Simulation summary

Sr<sub>4</sub>Bi<sub>2</sub>Sb [I-42d], Ga replacing Sb, 1 in every 4 substituted by DFT (r2SCAN) => substitution energy 1.49 eV
ScPt<sub>4</sub>Al<sub>3</sub>(11-20) surface [R-3m], film thickness 8.6 Å by DFT (r2SCAN) => work function 4.72 eV
Sc<sub>4</sub>Pd<sub>2</sub>AuGa(10-10) surface [R-3m], film thickness 5.4 Å by MS1 (remark: doubtful: it includes the strain energy of another functional's geometry) => surface energy 1.46 J/m²
MgV4S8 [F-43m], (001) surface, 4.9 Å film by HLE16 => net magnetic moment 0.46 μB per atom
RuNi<sub>6</sub>Zn [P4/mmm], neutral interstitial H atom, relative to the pure elements, supercell of 32 atoms by DFT (LDA) (remark: doubtful: it includes the strain energy of another functional's geometry) => formation energy -0.66 eV
D019 Fe<sub>3</sub>Ge [P6<sub>3</sub>/mmc] by PET-OMat-S (machine-learned potential) => formation energy -0.10 eV per atom
CaNi2Ga [P63/mmc] by DFT (r2SCAN) => volume 17.8 Å³ per atom
Sr<sub>3</sub>Au<sub>2</sub>Ga<sub>4</sub>(010) surface [C2/m], film thickness 9.0 Å by HSEsol => density of states within about 0.2 eV of the Fermi level 0.521 states/eV per atom